crystal & symmetry & case & experimental value & method & remark & result \\
\hline
zinc blende SiGe & - & -1.2% isotropic strain within the (110) plane & - & r²SCAN & - & theoretical smallest direct gap 2.201 eV \\
Fe$_2$CrCSn & P4/mmm & under uniaxial strain of +3% in the [001] direction & - & r²SCAN & without LO-TO splitting & top optical phonon 604 cm⁻¹ \\
NiCu$_2$Y$_6$Mg$_3$ & Cmmm & -0.5% isotropic strain within the (010) plane & - & r2SCAN+rVV10 & - & density of states within about 0.4 eV of the Fermi level 0.701 states/eV per atom; energy relative to the unstrained cell 0.318 meV/atom; mean in-plane stress, positive in tension -0.412 GPa \\
Hg$_7$S$_4$Te$_3$ & R3m & - & - & PET-OMat-S (machine-learned potential) & - & elastic constant C44 12.59 GPa; Poisson's ratio (Hill average) 0.341; longitudinal speed of sound in a polycrystal 2.821 km/s; transverse speed of sound in a polycrystal 1.385 km/s; elastic Debye temperature 147.3 K \\
Ti$_2$S$_4$Br$_3$Cl & P1 & - & - & SevenNet-0+D3(BJ) (machine-learned potential) & - & bulk modulus 21 GPa \\
InGa3Te3S & P3m1 & at 0.5 GPa & - & PBEsol+D3 & - & theoretical smallest direct gap 0.402 eV \\
La2HfZrGe2 & C2/m & - & - & PBEsol & - & volume 24 Å³ per atom \\
NaZn2GaO4 & I-42m & +2% biaxial strain in the (110) plane & - & PBEsol+U & - & theoretical smallest direct gap 2.100 eV \\
Al$_4$Nb$_2$Y & I4/mmm & - & - & PBEsol & without LO-TO splitting & top optical phonon 382 cm⁻¹ \\
Ru$_2$AlSc & Fm-3m & - & - & vdW-DF3-opt2 & - & volume 15 Å³ per atom \\
MnTi$_3$ & Immm & - & - & vdW-DF2 & - & volume 16 Å³ per atom \\
zinc blende AlN & - & +1.5% strain along the [111] axis, no transverse cell relaxation & - & MEAM (force field) & - & energy relative to the unstrained cell 2.641 meV/atom; uniaxial stress, positive in tension 5.369 GPa \\
Rb2HfBrI5 & I4mm & - & - & r²SCAN & - & theoretical band gap 2.4 eV \\
Ag$_3$Ti$_2$Hf & P4/mmm & - & - & PBEsol & - & energy of formation 0.1 eV per atom \\
SnCuHf & F-43m & keeping the HfIrSn lattice & - & HISS+SOC & - & theoretical band gap 0.0 eV \\
AuNb$_3$N & Pm-3m & - & - & HSE06 & doubtful: it includes the strain energy of another functional's geometry & energy of formation -0.6 eV per atom \\
Zn$_2$SeTe & P3m1 & external pressure of 0.5 GPa & ZnSe0.5Te0.5 (alloy, F-43m) at ambient pressure: band gap = 2.3 eV & HISS & - & theoretical smallest direct gap 1.872 eV \\
Al$_2$Ru & Fddd & - & - & r²SCAN & without LO-TO splitting & top optical phonon 476 cm⁻¹ \\
SnPb$_2$STe$_2$ & P3m1 & - & - & LDA & - & volume 29 Å³ per atom \\
Ag2HgSiS4 & Pmn21 & - & - & PBEsol & - & bulk modulus 66 GPa \\
CsRbCu4V2S8 & Pm & - & - & PET-OMAD-S+D3(BJ) (machine-learned potential) & - & energy of formation -0.9 eV per atom \\
ZrV4Hf & F-43m & - & - & HSE06 & - & density of states within about 0.2 eV of the Fermi level 1.667 states/eV per atom \\
BiLuO$_4$ & C2/c & - & - & PBEsol & - & elastic Debye temperature 345.9 K \\
AlBP$_2$ & P3m1 & - & - & PBEsol & - & theoretical band gap 0.3 eV \\